First-principles data

Within r2SCAN, Ta12Ag2Ir13 [C2] (far pair) is found to have a d_min(Ag–Ag) of 4.860 Å.
The (100) surface of CeRh2Sn2 [P4/nmm] (4.4 Å film) was studied in r²SCAN+SOC, where its theoretical band-gap energy equals 0.00 eV.
Mn substituting for Ca in Ca2Ga2O5 [Ima2] (1 in 8) was studied in HSE06, where its cell length a equals 14.51 Å, its length of lattice vector b equals 5.559 Å, its lattice parameter c equals 5.362 Å, its doped-site bond distance d_avg, averaged over the 7 nearest neighbours equals 2.396 Å and its volumetric strain based on volume per atom equals -0.776 %.
a (11-20)-oriented hexagonal AlMoTiC surface [P63mc, hexagonal] (7.5 Å film) was studied in v2-sregTM, where its theoretical band-gap energy equals 0.00 eV.
trigonal Pd2SbTe3 [P-3, trigonal] was studied in SCAN, where its D(E) averaged from about 0.4 eV below to about 0.4 eV above E_F equals 0.450 states/eV per atom.
Within optB88-vdW, a (010)-oriented monoclinic GaZnFe4 surface [C2/m, monoclinic] (8.1 Å film) is found to have a net spin moment of 1.60 μ_B/atom.
The neutral H interstitial in trigonal VZr6Sb2 [P31m, trigonal] (27-atom cell, from the pure elements) was studied in PET-MAD-S 1.6 (machine-learned potential), where its formation energy equals -0.67 eV.
Within PBEsol, neutral antisite Sb on the As sublattice in tetragonal UAsSb [P4/nmm, tetragonal] (24-atom cell) (remark: doubtful) is found to have a net spin magnetisation per cell of 0.081 μ_B.
An O-on-F substitution (next to 1 Ga) in GaAg2MgF7 weberite (1 in 28) was studied in HSE06, where its cell length a equals 7.306 Å, its length of lattice vector b equals 10.32 Å, its lattice parameter c equals 7.643 Å, its mean shortest interatomic distance from the doping site equals 1.955 Å and its volumetric strain based on volume per atom equals -1.318 %.
WMo2Al [P42/mmc] was studied in PBEsol, where its formation energy from the elements equals -0.19 eV per atom.
Within PBEsol, a Pt-on-Ag substitution in chalcopyrite silver gallium sulfide [I-42d, tetragonal] (25% Pt) is found to have a net spin magnetisation per cell of 0.950 μ_B and a maximum local spin moment of 0.410 μ_B.
Within r2SCAN, hexagonal CuMgSb [P63mc, hexagonal] is found to have a formation energy from the elements of -0.27 eV per atom.
Within r2SCAN, a Li-on-Au substitution in tetragonal AuPd2Cr [P4/mmm, tetragonal] (1 in 8) is found to have an energy of substitution of -0.17 eV.
cubic Nb4Li3CsS12 [Im-3, cubic] was studied in HSE06, where its formation energy from the elements equals -0.97 eV per atom.
Within PBEsol, tetragonal Pu4O4ICl3 [I4mm, tetragonal] is found to have an average volume per atom of 19.7 Å^3/atom.
tetragonal BiSb7O4S8 [I4mm, tetragonal] was studied in r²SCAN+D3(BJ), where its strong-absorption onset (α = 10 μm⁻¹) equals 0.819 eV, its reflectance at 589 nm equals 50.90 %, its real part of the complex refractive index at 589 nm equals 3.304, its imaginary part of the refractive index at 589 nm equals 2.896, its real part of the complex refractive index at 193 nm equals 1.241 and its imaginary part of the refractive index at 193 nm equals 2.284.
Within r2SCAN, a (10-10)-oriented rhombohedral Sn6AuNi surface [R-3, rhombohedral] (9.2 Å film) is found to have an E_surf of 0.45 J/m2.
The (100) surface of ZnVO3 [Pnma] (7.7 Å film) was studied in r2SCAN, where its E_vac − E_F equals 4.81 eV.
The (11-20) surface of Ba2AuO2I [R-3m] (6.5 Å film) was studied in sX-LDA, where its ionization potential (IP) equals 4.94 eV.
Within PBEsol, a neutral Cd monovacancy (site 2 of 3) in triclinic Hg3Cd3S5Se [P1, triclinic] (36-atom cell, from the pure elements) is found to have a formation energy of 3.18 eV.
Within WC, a (110)-oriented antifluorite lithium sulfide surface [Fm-3m, cubic] (4.0 Å film) is found to have an ionization potential (IP) of 5.19 eV.
Within MACE-MPA-0 (machine-learned potential), rhombohedral Sc2Te3 (scandium(III) telluride) [R-3, rhombohedral] is found to have a minimum optical phonon frequency ω_min at the Γ point (imaginary modes negative) of 67.99 cm^-1.
A neutral Fe vacancy in FeTi2O5 [Cmcm] (48-atom cell) was studied in HSE06, where its theoretical largest gap near E_F equals 1.498 eV, its theoretical energy of the lowest unoccupied state relative to the highest occupied state equals 0.336 eV, its net spin magnetisation per cell equals 22 μ_B and its maximum local spin moment equals 3.878 μ_B.
Neutral antisite In on the Ga sublattice in tetragonal GaIn3Cu2 [P-4m2, tetragonal] (24-atom cell) was studied in r²SCAN+D3(BJ)-ATM, where its D(E) averaged from about 0.4 eV below to about 0.4 eV above E_F equals 0.296 states/eV per atom.